Formula, Symmetry, Theory, Result
Ge5C, "Imm2, no. 44", r²SCAN-L, mean density of states in a window of roughly ±0.4 eV centred on E_F 0.066 states/eV per atom
TiSiC2, "Cm, no. 8", GGA-PBEsol, bulk modulus 191 GPa